DFT results

Formula	System	Functional	Remark	Result
the aqueous cleavage of the Ge-H bond of GeH(SiH3)2-H (a cluster model of SiGe) by OH⁻ with N(CH3)4⁺	3 further explicit waters, etchant at 1 mol/L, its parts already together, direct path with no adduct	ωB97M-V/C-PCM//B3LYP-D4	this method missed its lab check; rough, as its top isn't a saddle; ωB97M-V's barriers for Ge and SiGe are far above those from measured etch rates	activation free energy at 25 °C (largest rise from the reactants or any earlier minimum) 128.0 kJ mol⁻¹; lg(k/s⁻¹) per bond from Eyring theory at 25 °C and c(preassociated etchant) = 1 mol/L -9.6
H₃PO₄ etching of the Sn-O bond of the Sn(OH)₃-OIn(OH)₂(H₂O) cluster (model of an In, Ga, Zn or Sn oxide, e.g. IGZO or ITO) in water	3 additional explicit waters, etchant concentration 1 mol/L, via initial coordination of the entering group to the metal	ωB97M-V/C-PCM//B3LYP-D4	this method missed its lab check; the metal has fewer neighbors than in many solids, so may react far more easily than its film; the metal may hold too few waters; ωB97M-V's barriers on metals are below measured ones; forms with a further bridge, which can be much lower, were left out	ΔG‡ at 25 °C (maximum rise in G from the reactants or any prior on- or off-path minimum) 73.4 kJ mol⁻¹; log10 k (Eyring, per bond, k in s⁻¹, 25 °C, 1 M etchant) -0.1
Si-O bond breaking by H2O in the water-solvated Si(OH)F₂-OSiH₃ cluster model of SiO₂	no extra explicit waters, [etchant] = 1 mol/L, by an associative mechanism	ωB97M-V/C-PCM//B3LYP-D4	this method missed its lab check	activation free energy at 25 °C (largest rise from the reactants or any earlier minimum) 121.3 kJ mol⁻¹; log10 k (Eyring, per bond, k in s⁻¹, 25 °C, pure water) -8.5
wet-etch step in which aqueous HF₂⁻ breaks the Si-O bond of the SiO₂ cluster model Si(OH)₃-OSi(OSiH₃)₃	3 extra explicit H2O, [etchant] = 1 M, associative alternative to the lowest pathway found	PBE0-D3(BJ)/SMD//B3LYP-D4	this method missed its lab check	activation free energy at 25 °C (largest rise from the reactants or any earlier minimum) 52.6 kJ mol⁻¹
acidic hydrolysis of Si(CH₂CH₂CF₃)(CH₃)₂-OSiH₃ at the Si-O bond by H₃O⁺ in water (cluster model of a silylated oxide or low-k film)	associative attack at 1 molar etchant, with 3 more water molecules included explicitly	ωB97M-V/SMD//B3LYP-D4	this method missed its lab check; probably too high, as the hydronium must stay beside the bond	activation free energy at 25 °C (largest rise from the reactants or any earlier minimum) 97.6 kJ mol⁻¹; log10 k (Eyring, per bond, k in s⁻¹, 25 °C, 1 M etchant) -4.3; dilute-limit log k at 25 °C (k = second-order Eyring rate constant per bond in M⁻¹ s⁻¹) -4.3
hydrolytic cleavage of the hafnium–oxygen bond of the HfO₂ model compound Hf(OH)₃-OHf(OH)₃ by H₃O⁺ in aqueous acid	hydrolysis reaction, 2 additional explicit waters, etchant concentration 1 mol/L	PBE0-D3(BJ)/SMD//B3LYP-D4	this method missed its lab check; the metal has fewer neighbors than in many solids, so may react far more easily than its film; the metal may hold too few waters; ωB97M-V's barriers on metals are below measured ones; forms with a further bridge, which can be much lower, were left out	activation free energy at 25 °C (largest rise from the reactants or any earlier minimum) 49.1 kJ mol⁻¹; log10 k (Eyring, per bond, k in s⁻¹, 25 °C, 1 M etchant) 4.2
aqueous NH₃-assisted H₂O₂ oxidation of the Ge-H bond of Ge(SiH₃)₃-H, a cluster model for SiGe	3 more explicit waters, c(etchant) = 1 mol/L, etchant preassembled, oxidation in one step	PBE0-D3(BJ)/SMD//B3LYP-D4	this method missed its lab check; B3LYP-D4 and ωB97M-V disagree, so the saddle may be misplaced; ωB97M-V's barriers for Ge and SiGe are far above those from measured etch rates	activation free energy at 25 °C (largest rise from the reactants or any earlier minimum) 122.9 kJ mol⁻¹; lg(k/s⁻¹) per bond from Eyring theory at 25 °C and c(preassociated etchant) = 1 mol/L -8.7
aqueous hydrolysis, with H₃PO₄ assisting, of the Si-O bond joining Si(CH₂Cl)(CH₃)₂ and OSiH₃ in a silylated-oxide or low-k-film cluster model	adduct-free direct pathway, 1 M etchant, 3 added explicit waters	r2SCAN-D4/SMD//B3LYP-D4	this method missed its lab check	activation free energy at 25 °C (largest rise from the reactants or any earlier minimum) 102.7 kJ mol⁻¹; log10 k (Eyring, per bond, k in s⁻¹, 25 °C, 1 M etchant) -5.2